First-principles data

crystal & symmetry & system & theory & result & measured \\
\hline
cubic BaF$_2$ & Fm$\bar{3}$m, No. 225 & - & hybrid DFT (HSE06) & lattice constant a 6.207 Å; density 4.869 g/cm³; mean distance to the nearest neighbour 2.688 Å; mean distance from Ba to its 8 nearest neighbours 2.688 Å & a = 6.2 Å (cF12), density 4.88 g/cm³ (single crystal) \\
orthorhombic B2 Co1 Mn2 & Cmmm, No. 65 & - & DFT (PBEsol) & lattice constant a 2.904 Å; lattice constant b 10.40 Å; lattice constant c 2.850 Å & - \\
cubic F6 Pd1 Tl2 & Fm$\bar{3}$m, No. 225 & point defect Ge$_\text{Tl}$, 1 out of 8 & DFT (PBEsol) & lattice constant a 8.579 Å; change in volume per atom 1.629 % & - \\
BeHg2Te3 & P1 & Cd substituting for Hg (site 2 of 4), 1 in 8 & DFT (r2SCAN) & lattice constant a 4.415 Å; lattice constant b 7.728 Å; lattice constant c 11.73 Å; mean distance from the doped site to its 4 nearest neighbours 2.812 Å; change in volume per atom -0.031 % & - \\
Au2In & I4/mmm & Cu substituting for Au, 1 in 18 & DFT (r2SCAN) & lattice constant a 3.710 Å; lattice constant c 8.397 Å; mean distance from the doped site to its 10 nearest neighbours 2.870 Å; change in volume per atom -0.928 % & - \\
NbAuAl & P-6m2 & Ga substituting for Al, 1 in 12 & DFT (r2SCAN) & lattice constant a 4.388 Å; lattice constant c 3.032 Å; mean distance from the doped site to its 3 nearest neighbours 2.551 Å; change in volume per atom -0.081 % & - \\
tetragonal C2 Ta1 Ti1 & P4mm, No. 99 & point defect W$_\text{Ta}$ (site 1 of 3), 1 out of 12 & DFT (r2SCAN) & lattice constant a 3.113 Å; lattice constant c 13.16 Å; mean distance from the doped site to its 6 nearest neighbours 2.201 Å; change in volume per atom -0.379 % & - \\
tetragonal Ag1 La3 Mg2 & P4/mmm, No. 123 & - & DFT (r2SCAN) & lattice constant a 3.943 Å; lattice constant c 11.62 Å; density 5.270 g/cm³; mean distance to the nearest neighbour 3.366 Å; shortest distance between two atoms 3.329 Å & - \\